DFT results

An O atom (bonded to H, and to 3 Rh of the surface) of intact adsorbed OH on clean Rh(111) surface (coverage 1.01 per nm²) was studied in PBEsol ΔSCF on r2SCAN+rVV10 geometries (remark: not checked against measurements), where its O 1s CLS relative to O coordinated to 2 H in an isolated H2O molecule, with the pre-adsorption surface work function added equals -3.15 eV.
Within HSE06 ΔSCF on r2SCAN geometries, Si on Al's site next to a vacancy of O in α-Al2O3 [R-3c] (charge -1, atom: O with 1 Si at 1.84 Å and 3 Al at 1.86 to 2.14 Å, 1.8 Å from the defect) (remark: such values missed their lab check) is found to have an O 1s core-level shift relative to the perfect crystal of -0.03 eV.
Within HSE06 ΔSCF on r2SCAN+rVV10 geometries, an O atom (bonded to C and Hf; one of 2 alike) of intact adsorbed Hf(OMe)4 on amorphous SiO2 after drying, with 1.4 free OH/nm² and exposed, strained Si centers (coverage 0.69 per nm²) (remark: not checked against measurements; one small patch, and a learned potential made the glass; the surface is metastable, as it has a lower form; at best metastable, as a reacted form is lower) is found to have an O 1s core-level shift with respect to O bound to C and Hf in gaseous hafnium tetramethoxide of 1.06 eV.
Zinc-site tin next to zinc-site lithium in wurtzite zinc(II) oxide [P6_3mc, hexagonal] (charge +1, atom: O with 1 Sn at 1.97 Å, 2 Zn at 1.98 Å and 1 Li at 2.07 Å, 2.0 Å from the defect) was studied in PBEsol ΔSCF on r2SCAN geometries (remark: such values missed their lab check), where its O 1s core-level shift relative to the perfect crystal equals 0.56 eV.
Within HSE06 ΔSCF on r2SCAN geometries, an O atom (neighbours Ga at 1.87 Å (which has 4 O), Zn at 1.90 Å (4 O), In at 2.10 Å (5 O)) in amorphous InGaZnO4 (defect-free, quenched sample 2) (remark: not checked against measurements; a learned potential made the glass) is found to have a core-electron binding energy shift ΔCEBE of O 1s from the O mean in the defect-free film of -0.06 eV.
An indium monovacancy next to indium-site tin in cubic indium sesquioxide (charge -2, on the In site with 6 O at 2.18 Å and the In site with 6 O at 2.13 to 2.23 Å, atom: O with 3 In at 2.04 to 2.12 Å, 2.5 Å from the defect) was studied in PBEsol ΔSCF on r2SCAN geometries (remark: such values missed their lab check), where its O 1s core-level shift relative to the perfect crystal equals -1.43 eV.
An O atom (bonded to H and O) of intact adsorbed H2O2 on bare Cu(111) (coverage 1.14 per nm²) was studied in PBEsol ΔSCF on r2SCAN+rVV10 geometries (remark: not checked against measurements; at best metastable, as a reacted form is lower), where its O 1s binding energy shift vs. O bound to H and O in gaseous H2O2, after adding the work function of the adsorbate-free surface equals -4.08 eV.
Within r2SCAN ΔSCF on HSE06 geometries, an O atom (bonded to 2 Si at 1.61 to 1.66 Å with an angle of 148°; 3.4 Å from the defect's centre; 1.3 Å into the amorphous SiO2 from the interface) at a Si dangling bond (backed by three Si, a model of the Pb1 centre) (charge -1; 0.9 Å into the Si from the interface) in a stack of SiO2/Si(001) (model 2) (remark: atoms' shifts narrowly missed their lab check; one small model of the interface) is found to have an O 1s core-level shift relative to the same atom in the defect-free structure of -0.72 eV.
An O atom (neighbours Zn at 1.92 Å (which has 4 O), Zn at 1.94 Å (4 O), In at 2.01 Å (4 O); 3.12 Å from the defect) at an O vacancy (charge +2; the missing O was bonded to 3 In; nearest metals In at 2.5 Å, In at 2.5 Å, In at 2.5 Å, In at 3.3 Å and Zn at 3.4 Å) in amorphous In-Ga-Zn oxide (In:Ga:Zn = 2:1:2) was studied in LAK ΔSCF on r2SCAN geometries (remark: not checked against measurements; a learned potential made the glass; includes a lasting rearrangement of the glass; without the cell's charged background, about 0.2 eV higher per unit of positive charge), where its core-electron binding energy shift ΔCEBE of O 1s from the O mean in the defect-free film equals 0.04 eV.
An O atom (in CO; bonded to C) of reacted CO2 (split into O (on Al and Ni) and CO (on Ni)) on bare (110) face of NiAl (coverage 1.08 per nm²) was studied in r2SCAN ΔSCF on r2SCAN+rVV10 geometries (remark: not checked against measurements; other products may be lower), where its O 1s CLS vs. C-bonded O in gas-phase CO2 (WF of the adsorbate-free surface added) equals -4.17 eV, its O 1s initial-state shift vs. C-bound O in CO2(g), adsorbate-free surface work function added equals 0.22 eV and its final-state relaxation contribution to the O 1s chemical shift from oxygen bonded to carbon in the free CO2 molecule, vacuum-referenced by adding the adsorbate-free surface's work function equals -4.39 eV.
Within r2SCAN ΔSCF, an O atom (bonded to 3 Hf at 2.00 to 2.18 Å; 4.3 Å into the monoclinic HfO2(010) from the electrode's outer plane) in a stack of (010)-oriented monoclinic HfO2 between two (001)-oriented TiN electrodes with O added at an areal density of 3.7 nm⁻² (remark: atoms' shifts narrowly missed their lab check; one small model of the interface; the shift's zero is unsure by a few tenths of an eV) is found to have an O 1s core-electron binding energy shift (ΔCEBE), zeroed at the mean 3 to 5.5 Å from the metal in the monoclinic HfO2(010) layer of -0.31 eV.
Interstitial O next to interstitial O in beta-Ga2O3 [C2/m] (charge 0, on the O site with 3 Ga at 1.84 to 1.94 Å, atom: O with 1 O at 1.47 Å and 1 Ga at 1.89 Å, part of the defect) was studied in r2SCAN ΔSCF (remark: such values missed their lab check), where its O 1s core-level binding energy shift relative to the average over O sites in the perfect crystal equals 1.23 eV, its initial-state term of ΔEB(O 1s) (reference: mean over O sites in the perfect lattice) equals 1.15 eV and its screening contribution to the O 1s binding-energy shift vs. the oxygen site average in the pristine crystal equals 0.08 eV.
An O atom (neighbours Ga at 1.92 Å (which has 5 O), Ga at 1.94 Å (5 O), Zn at 2.03 Å (4 O), In at 2.43 Å (6 O)) in non-crystalline In–Ga–Zn oxide with [In]:[Ga]:[Zn] = 2:3:1 (defect-free, quenched sample 1) was studied in LAK ΔSCF on r2SCAN geometries (remark: not checked against measurements; a learned potential made the glass), where its core-electron binding energy shift ΔCEBE of O 1s from the O mean in the defect-free film equals -0.01 eV.
An O atom (of a hydroxyl; neighbours Zn at 1.94 Å (which has 4 O), Zn at 2.05 Å (4 O), Zn at 2.07 Å (4 O); H at 1.003 Å; 1.0 Å from the defect) at interstitial H (charge +1; as a hydroxyl; nearest metals Zn at 2.4 Å, Zn at 2.4 Å, Zn at 2.6 Å, Zn at 2.8 Å and Zn at 2.8 Å) in amorphous ternary oxide containing gallium and zinc in a mole ratio of 1 to 5 was studied in HSE06 ΔSCF on r2SCAN geometries (remark: a learned potential made the glass; includes a lasting rearrangement of the glass; without the cell's charged background, about 0.2 eV higher per unit of positive charge), where its core-electron binding energy shift ΔCEBE of O 1s from the O mean in the defect-free film equals 1.62 eV.
Within HSE06 ΔSCF on r2SCAN geometries, an O atom (neighbours Zn at 1.91 Å (which has 4 O), Zn at 1.95 Å (4 O), Zn at 1.96 Å (5 O), Zn at 2.34 Å (5 O)) in non-crystalline In–Ga–Zn oxide with [In]:[Ga]:[Zn] = 5:1:6 (defect-free, quenched sample 1) (remark: not checked against measurements; a learned potential made the glass) is found to have a core-electron binding energy shift ΔCEBE of O 1s from the O mean in the defect-free film of -0.52 eV.
An O atom (neighbours In at 2.12 Å (which has 6 O), In at 2.13 Å (6 O), In at 2.14 Å (4 O); 2.59 Å from the defect) at interstitial H (charge -1; as H on metal; nearest metals In at 1.8 Å, Ga at 1.9 Å, In at 2.8 Å, In at 3.0 Å and In at 3.2 Å) in non-crystalline In–Ga–Zn oxide with [In]:[Ga]:[Zn] = 3:1:1 was studied in r2SCAN ΔSCF (remark: not checked against measurements; a learned potential made the glass; usually not the lowest form at this charge; without the cell's charged background, about 0.2 eV higher per unit of positive charge), where its core-electron binding energy shift ΔCEBE of O 1s from the O mean in the defect-free film equals -0.73 eV.
Within PBEsol ΔSCF on r2SCAN geometries, interstitial H in rhombohedral LaAlO3 [R-3c] (charge +1, atom: O with 1 H at 0.98 Å, 2 Al at 1.97 to 2.07 Å and 4 La at 2.56 to 3.01 Å, 1.0 Å from the defect) (remark: such values missed their lab check) is found to have an O 1s core-level shift relative to the perfect crystal of 2.27 eV.
Within r2SCAN ΔSCF, a nitrogen interstitial defect in m-zirconium oxide (charge -1, on the O site with 3 Zr at 2.05 to 2.16 Å, atom: O with 1 N at 1.49 Å and 3 Zr at 2.21 to 2.28 Å, 1.5 Å from the defect) (remark: such values missed their lab check) is found to have an oxygen 1s core-electron binding energy minus its value at the same site in the defect-free lattice of 1.43 eV, an O 1s core-level binding energy shift relative to the average over O sites in the perfect crystal of 1.20 eV, an initial-state contribution to the O 1s core-level shift relative to the same site in the perfect crystal of 1.54 eV and a final-state term of the O 1s CLS (referenced to the equivalent site in the defect-free bulk) of -0.11 eV.
Within HSE06 ΔSCF on r2SCAN geometries, an O atom (neighbours In at 2.09 Å (which has 6 O), In at 2.11 Å (6 O), In at 2.19 Å (5 O); 3.45 Å from the defect) at an O vacancy (charge 0; the missing O was bonded to 4 In; nearest metals In at 2.1 Å, In at 2.2 Å, In at 2.6 Å, In at 2.7 Å and Zn at 3.3 Å) in amorphous In-Zn oxide (In:Zn = 5:1) (remark: not checked against measurements; a learned potential made the glass; the structure isn't a minimum in HSE06) is found to have a core-electron binding energy shift ΔCEBE of O 1s from the O mean in the defect-free film of -0.99 eV.
Within r2SCAN ΔSCF on r2SCAN+rVV10 geometries, an O atom (in C4H10AlO; bonded to C and Al, and to Si of the surface) of reacted AlMe2(OiPr) (split into C4H10AlO (on Ni and Si) and CH3 (on Si)) on bare NiSi(010), in the setting Pnma, whose b is the shortest axis (coverage 0.44 per nm²) (remark: not checked against measurements; the thin slab distorts; the surface is metastable, as it has a lower form; other products may be lower) is found to have a core-level O 1s binding-energy shift (relative to O bonded to C and Al in gaseous AlMe2(OiPr), after adding the adsorbate-free surface's work function) of 0.46 eV, an initial-state part of the O 1s shift (relative to O bonded to C and Al in gaseous AlMe2(OiPr), after adding the adsorbate-free surface's work function) of 2.97 eV and a final-state (screening) part of the O 1s shift (relative to O bonded to C and Al in gaseous AlMe2(OiPr), after adding the adsorbate-free surface's work function) of -2.51 eV.
Within r2SCAN ΔSCF, an O atom (neighbours Zn at 1.91 Å (which has 4 O), In at 2.10 Å (6 O), In at 2.24 Å (5 O), In at 2.36 Å (6 O); 3.84 Å from the defect) at an O vacancy holding one H (charge -1; as H on metal; the missing O was bonded to 2 In and 2 Ga; nearest metals Ga at 1.8 Å, Ga at 2.2 Å, In at 2.3 Å, In at 2.3 Å and Ga at 3.4 Å) in non-crystalline In–Ga–Zn oxide with [In]:[Ga]:[Zn] = 4:1:1 (remark: not checked against measurements; a learned potential made the glass; the structure isn't a minimum in HSE06; it may ionize in a larger cell; metals trap two of the electrons, and in HSE06 such forms are almost never as stable as charge +1; without the cell's charged background, about 0.2 eV higher per unit of positive charge) is found to have a core-electron binding energy shift ΔCEBE of O 1s from the O mean in the defect-free film of -0.04 eV.
Within HSE06 ΔSCF, an O atom (bonded to 2 Si at 1.70 to 1.71 Å and 1 Hf at 2.33 Å; 1.4 Å into the amorphous SiO2 from the interface) in a stack of amorphous HfO2 on amorphous SiO2 (remark: atoms' shifts narrowly missed their lab check; one small model of the interface; includes this model's interface dipole) is found to have a ΔEB(O 1s) referenced to the average line position inside the a-HfO2 layer of 2.16 eV.
An O atom (neighbours Ga at 1.86 Å (which has 4 O), In at 2.08 Å (5 O), In at 2.15 Å (6 O); 2.49 Å from the defect) at interstitial H (charge -1; as H on metal; nearest metals In at 1.8 Å, Ga at 2.0 Å, Ga at 2.6 Å, Zn at 2.8 Å and In at 3.4 Å) in non-crystalline In–Ga–Zn oxide with [In]:[Ga]:[Zn] = 5:1:3 was studied in r2SCAN ΔSCF (remark: not checked against measurements; a learned potential made the glass; usually not the lowest form at this charge; without the cell's charged background, about 0.2 eV higher per unit of positive charge), where its core-electron binding energy shift ΔCEBE of O 1s from the O mean in the defect-free film equals -0.39 eV.
Within LAK ΔSCF on r2SCAN geometries, an O atom (neighbours Zn at 1.99 Å (which has 4 O), Ga at 2.03 Å (5 O), In at 2.13 Å (5 O), In at 2.15 Å (5 O)) in non-crystalline In–Ga–Zn oxide with [In]:[Ga]:[Zn] = 2:1:1 (defect-free, quenched sample 1) (remark: not checked against measurements; a learned potential made the glass) is found to have a core-electron binding energy shift ΔCEBE of O 1s from the O mean in the defect-free film of 0.41 eV.
An O atom (neighbours Ga at 1.88 Å (which has 5 O), Zn at 2.00 Å (4 O), In at 2.11 Å (5 O); 2.81 Å from the defect) at interstitial H (charge -1; as H on metal; nearest metals Zn at 1.7 Å, In at 1.9 Å, Zn at 2.8 Å, Zn at 2.9 Å and Zn at 3.2 Å) in amorphous In-Ga-Zn oxide (In:Ga:Zn = 1:3:6) was studied in HSE06 ΔSCF on r2SCAN geometries (remark: not checked against measurements; a learned potential made the glass; usually not the lowest form at this charge; without the cell's charged background, about 0.2 eV higher per unit of positive charge), where its core-electron binding energy shift ΔCEBE of O 1s from the O mean in the defect-free film equals -0.71 eV.
An O atom (bonded to 2 Hf at 1.97 to 2.64 Å and 1 Zr at 2.03 Å; 2.7 Å from the defect's centre; 3.1 Å into the orthorhombic Hf0.5Zr0.5O2 from the interface) at an O vacancy (charge 0; 5.7 Å into the orthorhombic Hf0.5Zr0.5O2 from the interface) in a stack of orthorhombic Hf0.5Zr0.5O2(100) on amorphous SiO2 was studied in HSE06 ΔSCF (remark: atoms' shifts narrowly missed their lab check; one small model of the interface; the alloy is an ordered stand-in), where its core-level O 1s binding-energy shift (relative to the mean line inside the orthorhombic Hf0.5Zr0.5O2 without the defect) equals -0.73 eV.
Within r2SCAN ΔSCF, nitrogen-site oxygen next to nitrogen-site fluorine in wurtzite gallium(III) nitride (charge +1, atom: O with 4 Ga at 1.95 to 2.11 Å, part of the defect) (remark: such values missed their lab check) is found to have an O 1s core-level shift with respect to O_N in the +1 charge state of -0.52 eV, an O 1s BE shift due to initial-state effects, relative to the O-on-N defect at q = +1 of -0.49 eV and a core-hole screening contribution to the O 1s binding-energy shift with respect to substitutional O_N with charge +1 of -0.03 eV.
An O atom (bonded to 2 Si at 1.59 to 1.64 Å with an angle of 155°; 2.7 Å from the defect's centre; 0.3 Å into the amorphous SiO2 from the interface) at an O vacancy with added N (charge -1; 0.1 Å into the Si0.5Ge0.5 from the interface) in a stack of SiO2 on strained Si0.5Ge0.5(001) lattice-matched in plane to Si was studied in PBEsol ΔSCF on HSE06 geometries (remark: atoms' shifts narrowly missed their lab check; one small model of the interface; the alloy is an ordered stand-in; includes a wider rearrangement of the stack; atoms move off their sites), where its O 1s binding energy shift relative to the average inside the defect-free amorphous SiO2 equals -1.53 eV, its oxygen 1s chemical shift excluding final-state screening, referred to the average photoemission line inside the amorphous SiO2 film without the defect equals -0.64 eV and its core-hole screening part of the oxygen 1s XPS peak shift from the mean position inside the defect-free amorphous SiO2 layer equals -0.89 eV.
An O atom (bonded to 1 H at 0.97 Å and 3 Al at 1.91 to 1.98 Å; bonded to the added H; 1.8 Å into the amorphous Al2O3 from the interface) at interstitial H (charge +1; 1.1 Å into the amorphous Al2O3 from the interface) in a stack of amorphous Al2O3 film on amorphous InGaZn4O7 was studied in PBEsol ΔSCF on HSE06 geometries (remark: atoms' shifts narrowly missed their lab check; one small model of the interface), where its O 1s core-level shift relative to the same atom in the defect-free structure equals 3.00 eV, its ΔEB^initial(O 1s) vs. the same atom without the defect equals 2.63 eV and its final-state component of the O 1s CLS vs. the same atom in the defect-free cell equals 0.37 eV.
An O atom (bonded to C, and to Si of the surface) of intact adsorbed acetone on bare CoSi2(111), ending in a Si-Co-Si trilayer (coverage 0.91 per nm²) was studied in r2SCAN ΔSCF on r2SCAN+rVV10 geometries (remark: not checked against measurements; a bond of the surface opens), where its core-level O 1s binding-energy shift (relative to O bonded to C in gaseous acetone, after adding the adsorbate-free surface's work function) equals -1.88 eV, its initial-state part of the O 1s shift (relative to O bonded to C in gaseous acetone, after adding the adsorbate-free surface's work function) equals 1.26 eV and its final-state (screening) part of the O 1s shift (relative to O bonded to C in gaseous acetone, after adding the adsorbate-free surface's work function) equals -3.14 eV.
Within r2SCAN ΔSCF on HSE06 geometries, an O atom (bonded to 3 In at 2.06 to 2.13 Å; 3.1 Å from the defect's centre; 2.8 Å into the amorphous In2O3 from the interface) at an O vacancy with added NH (charge 0; 1.0 Å into the amorphous In2O3 from the interface) in a stack of amorphous HfO2 film on amorphous In2O3 (remark: atoms' shifts narrowly missed their lab check; one small model of the interface) is found to have an O 1s binding energy shift relative to the average inside the defect-free amorphous In2O3 of 0.06 eV.
Hafnium-site rhodium in monoclinic hafnium dioxide (charge -3, atom: O with 2 Hf at 2.01 to 2.10 Å and 1 Rh at 2.10 Å, 2.1 Å from the defect) was studied in HSE06 ΔSCF on r2SCAN geometries (remark: such values missed their lab check), where its oxygen 1s core-electron binding energy minus its value at the same site in the defect-free lattice equals -1.01 eV and its O 1s core-level binding energy shift relative to the average over O sites in the perfect crystal equals -1.27 eV.